Formula; Symmetry; Case; Functional; Remark; Result
Ta2SiSeTe; P3m1; +2% uniaxial strain along [1-100], other dimensions held; r2SCAN+D3(BJ); -; "electronic DOS in a window of about ±0.2 eV centered on the Fermi energy 0.267 states/eV per atom; strain energy per atom 3.955 meV/atom; uniaxial normal stress (compression negative) 2.930 GPa"
Rb3Cs3Cd6AsP5; P31m, no. 157; -2.25% uniaxial strain along [1-100]; PET-OMAD-S (machine-learned potential); -; "strain energy per atom 3.218 meV/atom; uniaxial normal stress (compression negative) -1.498 GPa"
ZrSeTe; I2_12_12_1, no. 24; -; M06-2X; -; "optical absorption threshold at 10 per micron 4.240 eV; R(589 nm) 16.04 %; index of refraction n for 589 nm light 2.336; k at 589 nm 0.000; index of refraction n for 193 nm light 2.160; k at 193 nm 1.651"
C8H12S4; P-1, no. 2; at 0.5 GPa; HSE06+D3; -; "unit cell dimension a 6.482 angstrom; length of lattice vector b 6.631 angstrom; c lattice constant 6.899 angstrom; calculated density 1.508 g/cm3; average nearest-neighbor distance 1.247 angstrom; distance from sulfur to the closest atom in its first coordination shell 1.354 angstrom"
K2HgCl4; C2/m; -; DFT (LDA); -; calculated bandgap 2.3 eV
SnTe3; P4/nmm, no. 129; started as P4/nmm; LDA (VWN); -; electronic DOS in a window of about ±0.2 eV centered on the Fermi energy 0.457 states/eV per atom
zinc-blende BeS; F-43m; +2% biaxial strain in the (001) plane, other dimensions held; DFT-PBEsol; -; "hole conductivity effective mass (directional harmonic mean) 0.497 m₀; strain energy per atom 7.101 meV/atom; half-trace of the in-plane stress tensor (compression negative) 4.184 GPa"
TaFeRh6; P4/mmm, no. 123; -; mBEEF; -; "electronic DOS in a window of about ±0.2 eV centered on the Fermi energy 0.600 states/eV per atom; spin polarization around the Fermi energy 13.32 %; largest local magnetic moment (spin contribution) 3.392 μ_B"
Cu6CoNi; P-6m2, no. 187; -; PET-OMat-S (machine-learned potential); -; lowest optical-branch frequency at the BZ center (negative for an imaginary mode) 41.09 cm⁻¹
Hg4SnSe5; R-3m; -; TASK; doubtful; electronic DOS in a window of about ±0.2 eV centered on the Fermi energy 0.238 states/eV per atom
Mg2Cd2ZnSe5; R3m, no. 160; -; SCAN+rVV10; -; average electron effective mass 0.22 m₀
BeSn2ZnTe4; C2/m, no. 12; -1% biaxial strain in the (001) plane; DFT-PBEsol; -; volume per atom 25 Å^3/atom
C26H8Cl2F14N2O4; P-1; -; DFT (LDA); doubtful; average electron effective mass 2.34 m₀
Pd4InSn2Sb; I4/mmm; on the lattice of Au4InSn2Sb; hybrid DFT (HSE06); doubtful; electronic DOS in a window of about ±0.2 eV centered on the Fermi energy 0.545 states/eV per atom
GaAl6Sb4As3; R3m, no. 160; +3% biaxial strain in the (0001) plane; DFT (r2SCAN); -; "strain energy per atom 19.29 meV/atom; half-trace of the in-plane stress tensor (compression negative) 3.720 GPa"
ZrTiO4; Pmmm; -; rigid-ion Morse (force field); -; volume per atom 12 Å^3/atom